formula & system & functional & remark & initial-state Zn 1s binding-energy shift (relative to its element's mean in the defect-free film) [eV] & initial-state Zn 1s binding-energy shift (relative to the same atom without the defect) [eV] \\
\hline
amorphous Ga-Zn oxide (Ga:Zn = 1:2) & Zn atom (bonded to 4 O; 2.45 Å from the defect) at interstitial H (charge -1; as a hydroxyl; nearest metals Ga at 2.3 Å, Zn at 2.4 Å, Ga at 2.6 Å, Ga at 2.7 Å and Zn at 2.8 Å) & r2SCAN & not checked against measurements; a learned potential made the glass; it may ionize in a larger cell; metals trap two of the electrons, and in HSE06 such forms are almost never as stable as charge +1; without the cell's charged background, about 0.2 eV higher per unit of positive charge; with the core hole its sign may differ & 0.05 & -0.24 \\